Computed values

Q: What does LDA give for wolframite-type FeVO4 (P2/c) (remark: not the ground state)?
A: The total magnetic moment per atom is 0.8 μB/atom.

Q: What does PBEsol give for the (100) surface of SrRhCoAs2 (I-4m2) (3.9 Å film)?
A: The total magnetic moment per atom is 0.2 μB/atom.

Q: What does HSE12 give for Fe1 O6 Pd2 (P-31m)?
A: The total magnetic moment per atom is 0.2 μB/atom.

Task: estimate the PBEsol result for a thin (100)-oriented layer of Ge1 S3 Sc4 (thickness ~8 Å, Ce replacing the outermost Sc atoms) (remark: doubtful).
Answer: total magnetic moment per atom 0.1 μB/atom